r2SCAN+rVV10 run on amorphous Al2O3 with 7.2 F per nm², with adsorbed F2, coverage 0.90 per nm², reacted: split into 2 × F (on Al), 1 F-F bond opened (remark: not checked against measurements; one small patch, and a learned potential made the glass; the surface is metastable, as it has a lower form; other products may be lower) finished: reactive adsorption energy relative to the gas-phase molecule (negative = exothermic) = -3.43 eV
r2SCAN+rVV10 run on SiH2I2 on the wurtzite ZnO(10-10) facet, hydroxylated with 3.0 terminal and 3.0 bridging OH per nm² and carrying 3.0 H2O per nm², coverage 0.75 per nm², reacted: split into SiOH3I (with OH from the surface, unbound) and I (on Zn), 1 I-Si bond opened (remark: not checked against measurements; other products may be lower) finished: reactive adsorption energy relative to the gas-phase molecule (negative = exothermic) = -2.06 eV
r2SCAN+rVV10 run on O2 on a TiN(111) slab whose next N layer is fully exchanged for O, coverage 1.08 per nm², reacted: split into 2 × O (on Ti), 1 O-O bond opened (remark: not checked against measurements; an idealized termination; other products may be lower) finished: reactive adsorption energy relative to the gas-phase molecule (negative = exothermic) = -4.49 eV
vdW-DF2 run on benzotriazole adsorbed on bare RuO2(110), coverage 0.85 per nm², reacted: split into C6H4N3 (on Ru) and H (on O), 1 N-H bond opened (remark: the same calculation in r2SCAN+rVV10 missed its lab check; other products may be lower) finished: reactive adsorption energy relative to the gas-phase molecule (negative = exothermic) = -2.14 eV
HSE06-D3//r2SCAN+rVV10 run on atomic O adsorbed on 4H-SiC(000-1), with one H on each top C atom, coverage 1.02 per nm², reacted: OH (with H from the surface, on C) (remark: not checked against measurements; other products may be lower) finished: reactive adsorption energy relative to the gas-phase molecule (negative = exothermic) = -3.78 eV
r2SCAN+rVV10 run on XeF2 adsorbed on β-Si3N4(0001) with 6.0 OH and 6.0 NH per nm², coverage 0.67 per nm², reacted: split into Xe (unbound), F (on Si) and F (unbound), 2 Xe-F bonds opened (remark: not checked against measurements; the surface is metastable, as it has a lower form; other products may be lower) finished: reactive adsorption energy relative to the gas-phase molecule (negative = exothermic) = -1.37 eV
ωB97M-V//r2SCAN+rVV10 run on acetone adsorbed on Si0.5Ge0.5(100)-(2×1), with one H on each dimer atom, coverage 0.82 per nm², reacted: C3H7O (with H from the surface, on Si) (remark: not checked against measurements; one random arrangement of the alloy; other products may be lower) finished: reactive adsorption energy relative to the gas-phase molecule (negative = exothermic) = -1.82 eV
RPBE-D3//r2SCAN+rVV10 run on Si(OEt)4 adsorbed on bare anatase TiO2(101), coverage 0.52 per nm², reacted: split into SiC6H15O3 (on O and Ti) and C2H5O (on Ti), 1 Si-O bond opened (remark: not checked against measurements; other products may be lower) finished: reactive adsorption energy relative to the gas-phase molecule (negative = exothermic) = -1.97 eV
HSE06-D3//r2SCAN+rVV10 run on H2S on the clean bixbyite In2O3(111) surface, coverage 0.56 per nm², reacted: split into SH (on In) and H (on O), 1 S-H bond opened (remark: not checked against measurements; other products may be lower) finished: reactive adsorption energy relative to the gas-phase molecule (negative = exothermic) = -2.42 eV
r2SCAN+rVV10 run on Ru(EtCp)2 adsorbed on bare Ti(0001), coverage 0.84 per nm², reacted: split into RuC14H16 (on Ti) and 2 × H (on Ti), 1 Ru-C and 2 C-H bonds opened (remark: this method missed its lab check; the slab's magnetism is unchecked; the slab's magnetism is probably much exaggerated; other products may be lower) finished: reactive adsorption energy relative to the gas-phase molecule (negative = exothermic) = -6.14 eV
r2SCAN+rVV10 run on (benzene)(1,3-cyclohexadiene)ruthenium adsorbed on bare Ru(0001), coverage 0.99 per nm², reacted: split into RuC12H13 (on Ru) and H (on Ru), 2 Ru-C and 1 C-H bonds opened (remark: this method missed its lab check; other products may be lower) finished: reactive adsorption energy relative to the gas-phase molecule (negative = exothermic) = -3.12 eV
vdW-DF2 run on tricarbonyl(2,3-dimethylbutadiene)ruthenium adsorbed on Mo(110), with half a layer of O in threefold hollows (2×1), coverage 0.89 per nm², reacted: split into RuC8H10O2 (on Mo and O) and CO (on Mo), 1 Ru-C bond opened (remark: not checked against measurements; other products may be lower) finished: reactive adsorption energy relative to the gas-phase molecule (negative = exothermic) = -0.57 eV
r2SCAN+rVV10 run on NH2 adsorbed on amorphous HfO2 with 6.7 OH per nm², coverage 0.84 per nm², reacted: NH3 (with H from the surface, on Hf) (remark: not checked against measurements; one small patch, and a learned potential made the glass; other products may be lower) finished: reactive adsorption energy relative to the gas-phase molecule (negative = exothermic) = -1.15 eV
r2SCAN+rVV10 run on HNMe2 adsorbed on amorphous SiO2 with 4.1 OH per nm², coverage 0.69 per nm², reacted: C2H8N (with H from the surface, unbound) (remark: this method missed its lab check; one small patch, and a learned potential made the glass; the surface is metastable, as it has a lower form; other products may be lower) finished: reactive adsorption energy relative to the gas-phase molecule (negative = exothermic) = -1.06 eV
r2SCAN+rVV10 run on adsorbed F2 on clean NiAl(110), coverage 1.08 per nm², reacted: split into 2 × F (on Al), 1 F-F bond opened (remark: this method missed its lab check) finished: reactive adsorption energy relative to the gas-phase molecule (negative = exothermic) = -7.71 eV
r2SCAN+rVV10 run on butanal adsorbed on Si(100)-(2×1), with one Cl on each dimer atom, coverage 0.85 per nm², reacted: its O on 1 Si, 1 of its C on 1 Si, inserted into a surface bond, and in the surface 1 Si-Si bond opened (remark: not checked against measurements; other products may be lower) finished: reactive adsorption energy relative to the gas-phase molecule (negative = exothermic) = -1.19 eV